DFT results

compound  space group  system  functional  result
LaAuAl₃  I4mm, no. 107  at 1.5 GPa  r2SCAN+rVV10  density of states within about 0.2 eV of the Fermi level 0.235 states/eV per atom
La₂YAl₃O₉  P4/mmm, no. 123  +1.5% biaxial strain in the (001) plane  MACE-MPA-0 (machine-learned potential)  volume 11.0 Å³/atom
GaAl₃P₂As₂  Pm, no. 6  +2.4% uniaxial strain along [001]  PBEsol  volume 21.8 Å³/atom
LiInPI  R3m, no. 160  at 2 GPa  HSE06@PBE  calculated band gap 1.10 eV